Calculations on the reaction O-H* + TiCp(OMe)3 → O-Ti(C5H5)(OMe)2* + MeOH (first ligand exchange) on α-cristobalite SiO2(101) surface with 4.9 single silanol groups/nm² (A_cell = 1.63 nm²) with HSE06-D3(BJ)//r2SCAN+rVV10 (remark: not checked against measurements) yield an adsorption energy prior to reaction (negative values indicate binding) of -1.39 eV, an E_rxn (non-interacting reactants to non-interacting products) of -0.93 eV, a ΔE_rxn (separated reactants → separated products, best site found) of -1.23 eV, an energy of reaction with all products still adsorbed, relative to the isolated reactants of -1.54 eV and a desorption energy of the gaseous byproduct of 0.61 eV. Calculations on Si–Br bond rupture by F⁻(aq) in the post-halogen-etch silicon model cluster Si(SiH3)3–Br (without additional explicit water molecules, etchant 1 mol L⁻¹, direct path (no adduct)) with ωB97M-V/C-PCM//B3LYP-D4 (remark: this method missed its lab check; with so few waters the separated reactants lie too high, so the etchant seems too reactive) yield a ΔG of the reactant complex vs. separated reactants (25 °C) of 16.2 kJ/mol and a Gibbs free energy of the product complex relative to the separated reactants at 25 °C of -133.5 kJ/mol. Calculations on the reaction SiH3(g) + Cl* → SiH3Cl(g) (abstraction by a radical) at a surface Ge atom on Cl-covered Ge(110) (in-plane supercell area 1.36 nm²) with HSE06-D3(BJ)//r2SCAN+rVV10 (remark: not checked against measurements; includes the strain of a crowded layer) yield a reaction energy with both reactants and products at infinite separation of -1.47 eV, an E(adsorbed products) − E(separated reactants), before desorption of -1.88 eV and a desorption energy E_des (gaseous product) of 0.41 eV. With r2SCAN, we obtain for interstitial H near the interface of Al2O3 on In-terminated InP(001) (4.4 Å into the amorphous Al2O3 from interface 1, the upper cation-terminated (001) face of InP against Al2O3, bonded to 1 O at charge +1, bonded to 2 Al at charge -1) (remark: one site in one model; shallow levels aren't counted; its depth differs with its charge) an equilibrium defect charge state across the full band gap of InP of 1 e. With CCSD(T) with measured sublimation enthalpies and rev-vdW-DF2's formation energy of the solid, we obtain for the reaction Ti(N(CH3)2)3Cp(g) + 4 Al(CH3)3(g) + 9/2 H2(g) → Al3Ti(s) + AlCp(g) + 3 HCN(g) + 15 CH4(g) a ΔH_298K for the reaction of -3.07 eV. Calculations on C on Al's site next to Hf on Al's site in α-Al2O3 [R-3c] (charge +1, spin 1/2, about C3 symmetry, nucleus: Al with 6 O at 1.77 to 2.21 Å, 3.0 Å from the atom with the most spin, mean of 3 alike) with PBEsol on HSE06 geometries (remark: this charge is never the stable one; the sign means little, as η is near 1) yield a ²⁷Al C_Q of -6.95 MHz. Calculations on a Pt adatom on Cu(110) with transition-state theory on PBEsol with r2SCAN+rVV10's prefactor (remark: the same calculation in r2SCAN+rVV10 missed its lab check on barriers) yield a jump rate per path in the next-easiest direction after the easiest at 25 °C of 1.8e-24 s⁻¹, a jump rate per path in the next-easiest direction after the easiest at 100 °C of 3.3e-17 s⁻¹, a jump rate per path in the next-easiest direction after the easiest at 250 °C of 6e-09 s⁻¹ and a jump rate per path in the next-easiest direction after the easiest at 400 °C of 0.00023 s⁻¹. With r2SCAN, we obtain for Ni_Cu at the Al-terminated θ-CuAl2(001)/Ta-terminated WC-type TaN(0001) coincidence interface (solute occupying the most open Cu site, one per 1.08 nm², surface cells matched 3:15, rotated by 15°, TaN strained 0.1% and -3.7%) (remark: not checked against measurements; an idealized interface, with no sites tried inside the TaN) a segregation energy relative to a substitutional site in bulk CuAl2 (negative = favorable segregation) of 0.21 eV. Calculations on the aqueous cleavage of the Ti-N bond of Ti(OOH)(OH)2-NHTi(OH)3 (a cluster model of titanium nitride in peroxide) by F⁻ (3 further explicit waters, etchant at 1 mol/L, a path on which the metal first binds the new group) with PBE0-D3(BJ)/SMD//B3LYP-D4 (remark: this method missed its lab check; includes the metal's uptake of water; the metal may hold too few waters; forms with a further bridge, which can be much lower, were left out) yield a ΔG of the reactant complex vs. separated reactants (25 °C) of 10.3 kJ/mol, a ΔG_TS1 relative to the sum of the isolated reactants (Ti–F bond making, T = 25 °C) of 41.1 kJ/mol, a G(intermediate) − G(separated reactants) at 25 °C (bond intact, new non-aqua ligand on the metal) of -2.0 kJ/mol, a ΔG_TS2 relative to the free reactants (Ti-N breaking, T = 25 °C) of 2.0 kJ/mol and a Gibbs free energy of the product complex relative to the separated reactants at 25 °C of -99.0 kJ/mol. With r2SCAN, we obtain for Na on C's site in 4H-SiC [P63mc] (4H polytype, hexagonal (h) C site, charge +2, 1 unpaired electron, Na relaxed off the site, like an interstitial beside a vacancy) a distance r(Na–C) to the 3rd–4th nearest C (counting atoms neighbouring Na or its initial position) of 2.42 Å, a longitudinal spring constant between sodium and its 3rd through 4th nearest carbon atoms among the neighbors of its relaxed and initial positions of 1.5 eV/Å², a d(Na–Si) for the 4th closest Si atom among the neighbours of Na and of its initial site of 3.04 Å and a Na–Si stretching force constant for the 4th nearest Si among the neighbors of Na and of its initial site of 1.1 eV/Å². With LAK on r2SCAN geometries, we obtain for rutile GeO2:Nb (P42/mnm) with Nb_Ge on 2.08% of Ge sites, 7.5×10²⁰ cm⁻³ (regularly spaced neutral dopants, constrained to the pristine r2SCAN cell, no SO coupling) (remark: not checked against measurements) a Ē_d,maj − E_V of the lowest Nb d level in the CB of 4.02 eV, a bottom of the lowest Nb d level in the majority-spin channel of the conduction band, relative to the valence band maximum of 4.01 eV, a top of the lowest niobium d level, majority spin, in the conduction band, above the valence band edge of 4.03 eV, an occupation of the lowest majority-spin Nb d state in the CB of 0.0 % and a share on Nb of the lowest majority-spin Nb d level in the conduction band of 71 %. Calculations on O_i point defect near the interface of a-HfO2 on a-SiO2 (d = 1.0 Å from interface 2 (a-HfO2 side), Hf_2O_1 neighbour shell at q = +2, Hf_2Si_1 at q = -2) with HSE06 (remark: one site in one model; the defect moves or rebonds away from this site) yield a total spin moment in charge state -1 of 1 μB, a shortest interatomic distance from the O atom to a bonded neighbour, Si, charge state -1 of 1.643 Å, an atomic charge of O in the intrinsic atomic orbital basis, charge state -1 of -0.88 e and a highest Hirshfeld atomic spin density, on O, q = -1 of 0.61 μB.